Computed values

Within r2SCAN, Pd3AuIn (space group C2/c) is found to have an average volume per atom of 16 Å³/atom.